First-principles data

compound; symmetry; system; method; remark; result
a-SiO2 slab with 4.1 surface OH per nm²; -; "reaction triazole → C2H2N3* + H* (by N-H scission, opening one of the surface's Si-O bonds; triazole = 1,2,4-triazole), 1.45 nm² supercell, gas pressure 10 Pa"; transition-state theory on optB88-vdW//r2SCAN+rVV10; "r2SCAN+rVV10 missed its lab check on sticking probabilities; one patch of a glass that a learned potential made; the product can fall back, so it assumes a further step that takes 1 s; the slab has a lower form; with estimated vibrations"; "log10 of the net turnover frequency in s⁻¹ at 150 °C, neglecting competing reactions -15.9; log10 of the net turnover frequency in s⁻¹ at 250 °C, neglecting competing reactions -14.2; log10 of the net turnover frequency in s⁻¹ at 350 °C, neglecting competing reactions -14.3; log10 of the net turnover frequency in s⁻¹ at 450 °C, neglecting competing reactions -14.4"
Mo; Im-3m; under a constant hydrostatic tension of 2 GPa, in tension along [111], other stresses relaxed, stress and strain counted from the hydrostatic state; r2SCAN; -; "volumetric strain at a tensile strain of 1% 0.3 %; volumetric strain at a tensile strain of 2.5% 0.9 %; volumetric strain at a tensile strain of 5% 1.8 %; volumetric strain at a tensile strain of 7.5% 2.7 %; volumetric strain at a tensile strain of 10% 3.6 %; volumetric strain at a tensile strain of 12.5% 4.5 %"
a-Al2O3 with 7.2 F/nm²; -; "reaction [C6H7N]* + MoO2Cl2 → [C6H7N]·MoO2Cl2 at a full inhibitor layer of aniline (bound by aniline → aniline*; 0.9 per nm²), 1.11 nm² supercell, gas pressure 10 Pa"; transition-state theory on r2SCAN+rVV10; "not checked against measurements; one patch of a glass that a learned potential made; the slab has a lower form; with estimated vibrations"; "log10 of the net turnover frequency in s⁻¹ at 250 °C, neglecting competing reactions -8.3; log10 of the net turnover frequency in s⁻¹ at 400 °C, neglecting competing reactions -5.4; log10 of the net turnover frequency in s⁻¹ at 550 °C, neglecting competing reactions -3.7"
gas-phase reaction SiCl3(acac) → SiCl2(acac) + Cl; -; acac: acetylacetonato; a collision-limit estimate on CCSD(T)//PBE0-D3(BJ); not checked against measurements; "upper limit of log10 k∞ (k∞ in s⁻¹) at 200 °C -12.7; upper limit of log10 k∞ (k∞ in s⁻¹) at 300 °C -7.5; upper limit of log10 k∞ (k∞ in s⁻¹) at 400 °C -3.9"